Crystal & Symmetry & Case & Method & Remark & Result \\
\hline
zirconium diboride (ZrB₂) & P6/mmm, no. 191 & 1/3[21̄1̄0](011̄1) slip, slip between atomic layers separated by 1.45 Å & PBEsol on r²SCAN geometries & not checked against measurements & unstable stacking fault energy γ_usf with relaxation only normal to the slip plane 4322 mJ/m² \\
near-interface O vacancy in SiO₂/4H-SiC(112̄0) & - & interface 2, depth 1.7 Å into a-SiO₂, 2 silicon neighbors & HSE06 hybrid DFT & one site in one model; the carrier is trapped on other atoms nearby; the defect moves or rebonds away from this site & integrated spin density in charge state -2 0.00 μ_B; minimum Si–Si distance across the vacancy (q = -2) 2.50 Å \\
cleavage of adsorbed cyclo[CH(SiCl)CHCHCHCH] into adsorbed cyclopentadienyl and adsorbed SiCl on the mixed Ni/Si-terminated NiSi(111) surface & - & - & harmonic transition-state theory on optB88-vdW//rev-vdW-DF2 & the same calculation in rev-vdW-DF2 missed its lab check on barriers; the saddle has no imaginary mode on a rigid slab & log10 of the rate constant of the forward reaction in s⁻¹ at 200 °C 6.8; log10 of the rate constant of the forward reaction in s⁻¹ at 300 °C 7.9; log10 of the rate constant of the forward reaction in s⁻¹ at 400 °C 8.7; log10 of the reverse rate constant in s⁻¹ at 300 °C, per site at unit coverages 0.7 \\
dissociative attachment process e + CF₃CO → O⁻ + CF₃C in the gas phase & - & parent molecule: trifluoroacetyl radical & PBE0-D3(BJ)//ωB97X-D3(BJ) & not checked against measurements & 0 K thermochemical limit for the reaction 6.75 eV \\
pre-reactive complex for the protonolysis reaction AlCl₃ + H₂O₂ → Al(OOH)Cl₂ + HCl in the gas phase & - & spin multiplicity 1 & ωB97M-V//ωB97X-D3(BJ) & not checked against measurements & relative enthalpy at 298 K (vs. separated reactants) -103.6 kJ/mol \\
CHOH(ads) → CH(ads) + OH(ads) on ε-TaN(101̄1) (N termination) & - & - & rev-vdW-DF2 & not checked against measurements & reaction energy with each species adsorbed separately -2.33 eV \\
amorphous In-Ga-Zn oxide (In:Ga:Zn = 2:2:1) & - & In atom (bonded to 6 O; 2.67 Å from the defect) at interstitial H (charge -1; as a hydroxyl; nearest metals In at 2.5 Å, In at 2.7 Å, Ga at 2.8 Å, In at 2.8 Å and In at 2.9 Å) & LAK on r²SCAN geometries & such values missed their lab check, which had only other elements; a learned potential made the glass; metals trap two of the electrons, and in HSE06 such forms are almost never as stable as charge +1 & ¹¹⁵In NMR quadrupolar coupling parameter C_Q 94 MHz \\
the reaction acac* + CH3OH* → Hacac* + CH3O* on Rh(111) & - & Hacac: acetylacetone (enol), acac: acetylacetonate & harmonic transition-state theory on r²SCAN+rVV10//rev-vdW-DF2 & the same calculation in rev-vdW-DF2 missed its lab check on barriers; a lower minimum lies just before the saddle; the slab's lower magnetic state isn't used & log10 k_fwd (s⁻¹ per site, unit coverages) at 200 °C 9.8; log10 k_fwd (s⁻¹ per site, unit coverages) at 300 °C 10.0; log10 k_fwd (s⁻¹ per site, unit coverages) at 400 °C 10.2 \\
a-In–Ga–Zn–O with cation ratio In:Ga:Zn = 2:1:1 & - & O atom (bonded to 1 In, 1 Ga and 1 Zn at 1.87 to 2.10 Å), quenched structure 4, no defects & LAK on r²SCAN geometries & such values missed their lab check; a learned potential made the glass & ¹⁷O NMR quadrupolar coupling parameter C_Q 3.37 MHz \\
gas-phase reaction CH2CHOH → C2H2 + H2O & - & - & PBE0-D3(BJ) & - & imaginary-mode wavenumber at the first-order saddle point, sign dropped 1124 cm⁻¹; transition-state C–H bond length for the bond being broken 1.627 Å; transition-state C–O bond length for the bond being broken 1.624 Å; oxygen-hydrogen distance in the activated complex (bond being formed) 1.101 Å \\
N₂ molecule at an interstitial site in amorphous InGaZnO with an In:Ga:Zn ratio of 1:3:2 & - & void-adjacent site where it sits as molecular N₂ in charge state 0, one N bonded to Zn at 2.29 Å and the other to no metal, EF at the CBM, relative to N₂ gas & HSE06 hybrid DFT & a learned potential made the glass; not checked against measurements; without dispersion; one site in one model & energy required to form the defect in charge state 0 1.94 eV \\
a-In–Ga–Zn–O with cation ratio In:Ga:Zn = 5:1:3 & - & O atom (neighbours Ga at 1.82 Å (which has 4 O), In at 2.18 Å (6 O), In at 2.21 Å (6 O); 2.76 Å from the defect) at an O vacancy (charge 0; the missing O was bonded to 2 In and 1 Zn; nearest metals In at 1.4 Å, In at 2.1 Å, Zn at 2.2 Å, In at 3.2 Å and Zn at 3.3 Å), smeared by 1 eV, energy axis anchored to the peak position measured for ZnO & r²SCAN with a full core hole & such values missed their lab check; a learned potential made the glass & oxygen K-edge XAS onset (0.25 Mb cross-section threshold) 532.14 eV; O K-edge absorption centroid position in the 528–548 eV window 538.02 eV; energy position of peak 1 of 2 in the O K-edge X-ray absorption near-edge structure 534.0 eV; energy of the 2nd of 2 peaks in the O K-edge XANES 539.2 eV \\
alpha-gallium nitride & - & P-As pair (P_N–As_N), net charge 0 e & r2SCAN meta-GGA & such values missed their lab check & initial-state N 1s core-level binding energy shift relative to the pristine crystal for an atom 3.6 Å from the defect center -0.01 eV; mean N 1s BE shift vs. defect-free bulk in the initial-state approximation (3 atoms 4.3 Å from the defect centre, lower-valued of 2 groups at this distance) -0.02 eV; initial-state ΔEB(N 1s) w.r.t. perfect crystal (avg. of 2 atoms at r = 4.3 Å from defect center, higher-valued of 2 site types at this r) 0.01 eV; initial-state N 1s core-level binding energy shift relative to the pristine crystal for an atom 4.9 Å from the defect center -0.06 eV \\
adsorbed Al(Me-amd)(C₂H₅)₂ on IrAl(110) with Al/Ir termination & - & Me-amd: N,N'-dimethylacetamidinate & optB88-vdW//rev-vdW-DF2 & the same calculation in rev-vdW-DF2 missed its lab check & adsorption energy E_ads (negative = bound) -2.16 eV; E_form using solid Al and CH₄, NH₃ and H₂ gases as references 3.66 eV \\
hexagonal lanthanum oxide & P3̄m1, no. 164 & H-Si pair (Hᵢ–Si_La), lowest-energy configuration for each charge state & HSE06 hybrid DFT & not checked against measurements & lowest principal value of the elastic dipole tensor for q = -2, EF = E_VBM (positive = expansive) 3.6 eV; intermediate principal value of the elastic dipole tensor (positive = expansive) for charge state -2, Fermi level at the VBM 6.8 eV; elastic dipole tensor, max. principal value (q = -2, EF at VBM, > 0 for expansion) 12.4 eV \\
cubic diamond (carbon) & - & Cl on a lattice site, charge +1, defect conc. 1E20 cm-3, w/o free-carrier scattering & HSE06 (partly with r²SCAN force constants) + T-matrix and Boltzmann transport & the same calculation in r2SCAN missed its lab check on dopants that give free carriers; from a small supercell, whose images affect the defect strongly & reduction in lattice thermal conductivity at 300 K 80 %; extra thermal resistivity at T = 300 K 1.5 m K/kW \\
amorphous In-Ga-O with In:Ga = 3:1 & - & Ga atom (bonded to 5 O at 1.88 to 2.12 Å), quenched structure 1, no defects & HSE06 on r²SCAN geometries & such values missed their lab check; a learned potential made the glass & gallium-71 quadrupolar coupling C_Q -18.3 MHz \\
antimony-doped Si₃Ge (P-4m2) containing 2.5×10²⁰ cm⁻³ of substitutional Sb_Si (0.694% of that sublattice) & - & ordered alloy, periodic array of neutral dopants, site beside 2 Si and 2 Ge, at the undoped r2SCAN lattice, site symmetry mm2, no spin-orbit coupling & r2SCAN meta-GGA & the same calculation in HSE06 missed its lab check; another form is close in energy, and other methods may prefer it & calculated band gap change of the undoped host at the same electron concentration in a jellium background 0.000 eV \\
IGZO (InGaZnO₄) & P2/m, no. 10 & H diffusing interstitially, with its cations ordered, path: the lowest for long-range travel along one line, charge +1 & HSE06 hybrid DFT & a rival form or path lies close; not checked against measurements & lowest principal value of the elastic dipole difference, saddle point minus orientation-averaged ground state (positive = expansive) -5.8 eV; middle principal value of the elastic dipole difference between the transition state and the orientational average of the ground state, positive for expansion -1.5 eV; largest principal value of the saddle-point elastic dipole tensor relative to the orientationally averaged ground-state dipole tensor (positive for lattice expansion) 5.0 eV \\
ScF₃(100) surface at its five-coordinated site & - & reaction Sc* + 3 F* + 2 HNMe2(g) → Sc vacancy + ScF(NMe2)2(g) + 2 HF(g) at a top Sc atom (originally bonded to 5 F), in-plane supercell area: 1.62 nm2 & rev-vdW-DF2//r²SCAN+rVV10 & r2SCAN+rVV10 missed its lab check on which materials etch; the vacancy's form may be peculiar to r2SCAN+rVV10 & total reaction energy per atom removed 7.54 eV \\
α-quartz silica & P3₂21, no. 154 & interstitial Fe atom, total magnetic moment 4 μB for q = +2 and 3 μB for q = +1 & r2SCAN meta-GGA & such energies were too low in their lab check & vertical emission energy for radiative electron capture at charge state +2 2.77 eV; E_opt (vertical), electron photoionization to the conduction band from charge +1 5.00 eV; vertical PL energy, valence band hole captured by the defect at q = +1 1.61 eV; vertical optical ionization energy, hole to the valence band, initial charge state +2 3.83 eV \\
nickel monoaluminide (NiAl) & Pm3̄m, no. 221 & V substituting for Ni at the (112) antiphase boundary, R = 1/2[111̄] & PBEsol on r²SCAN geometries & not checked against measurements; this method finds another magnetic state & segregation energy at the site closest to the fault plane (negative = bound) -0.652 eV \\
gaseous SiCl(NH3)⁻ & - & triplet, in loosely held pieces, anion of: amminechlorosilicon & ωB97X-D3(BJ) & - & ZPVE 1.001 eV; lowest harmonic vibrational frequency 68 cm⁻¹; highest harmonic vibrational frequency 3590 cm⁻¹ \\
Yb-doped m-ZrO₂ (P21/c), 18.8 cat% Yb, with 4.69% compensating O vacancies & - & σ = 0, single SQS configuration, Zr₂₆Yb₆O₆₁ & HSE06 hybrid DFT & not checked against measurements; the monoclinic phase is strongly distorted & shortest cell edge in the pseudocubic setting 5.199 Å; second-longest pseudocubic lattice parameter 5.202 Å; longest edge of the pseudocubic cell 5.334 Å \\
Ti_4 adsorbed on O-for-N substituted TiN(111) (the next N layer fully replaced by O) & - & - & r²SCAN+rVV10 & an idealized termination; this method missed its lab check; reactions weren't searched for, so a lower one may exist & energy of the configuration with broken surface bonds relative to the lowest-energy intact one -0.32 eV \\
zinc-blende SiGe & F-43m & C on Si's site next to a vacancy of Si, an ordered alloy, charge -1, spin 1/2, about Cs symmetry, nucleus: Si with 4 Ge at 2.40 to 2.41 Å, 2.41 Å from the atom with the most spin, mean of 2 alike & DD-PBE0 on HSE06 geometries & the ground state is unsure; may be spin-contaminated; the isotropic part lacks core polarization & Fermi-contact hyperfine coupling a for silicon-29 -19.7 MHz; b(²⁹Si) (A∥ = a + 2b) -5.74 MHz \\
amorphous Al₂O₃ with 7.2 OH/nm² & - & reaction C2H5S* + H* → EtSH at a full inhibitor layer of ethanethiol (bound by EtSH + OH* → C2H5S* + H2O; 4.5 per nm²), 1.11 nm² periodic slab model & transition-state theory on optB88-vdW//r²SCAN+rVV10 & r2SCAN+rVV10 missed its lab check on layers' densities and losses; one patch of a glass that a learned potential made; the slab has a lower form; with estimated vibrations & EA (Arrhenius) for volatile product desorption at 250 °C 1.14 eV; log10[k_des(product) (s⁻¹)] at 250 °C 6.3 \\
Mo(110)-(2×1) with 0.5 ML of O in threefold hollow sites & - & Ta atom (bonded to 5 Cl, and to O of the surface) of intact adsorbed TaCl5, 0.89 nm⁻² coverage & r²SCAN ΔSCF on r²SCAN+rVV10 geometries & its lab check passed, but had no case like this; its calibration, in a metal, may not carry over; at best metastable, as a reacted form is lower; less sure for a transition metal in a compound & Ta 4f7/2 core-level binding energy relative to EF (calibrated against one experimental peak) 25.33 eV \\
the gas-phase reaction HfI4 + Si(NH2)(OSiH3)3 → Hf(NHSi(OSiH3)3)I3 + HI & - & second reactant: a molecular model of an amino group on oxide; surface modeled: silicon oxynitride & PW6B95-D3(BJ)//ωB97X-D3(BJ) & not checked against measurements; the pair has a much lower bound form, so the molecule may stay on the site instead; the new group bends back onto the metal, which a surface may not allow & enthalpy change of the reaction at 298 K 2.4 kJ/mol \\
P21/c monoclinic phase of ZrO₂ with Ga dopants on 6.25% of cation sites and V co-dopants on 6.25% & - & σ = 0, single SQS configuration, Zr₂₈Ga₂V₂O₆₄ & DFT-LDA & not checked against measurements & ε∞ (mean) 5.53 \\
third intermediate in the aqueous cleavage of the Si-N bond of Si(NH2)3-NHSiF3 (a cluster model of silicon nitride) by HF with H3O⁺ & - & 3 further explicit waters, etchant at 1 mol/L, its parts already together, associative path; at this point: adduct & ωB97M-V/SMD//B3LYP-D4 & - & Wiberg bond order (WBO) of the silicon–nitrogen bond to the leaving group 0.75; partial charge on the central Si from IAO population analysis 1.79 e; leaving N atom charge (IAO) -1.21 e; Si-O Wiberg bond order (new bond) 0.78 \\
fifth transition state in the aqueous cleavage of the Ge-O bond of Ge(OH)F2-OGe(OH)3 (a cluster model of GeO2) by water & - & 3 further explicit waters, in pure water, associative path; at this point: Ge-O breaks & ωB97M-V/SMD//B3LYP-D4 & - & Wiberg bond order (WBO) of the germanium–oxygen bond to the leaving group 0.08; partial charge on the central Ge from IAO population analysis 1.81 e; leaving O atom charge (IAO) -0.84 e \\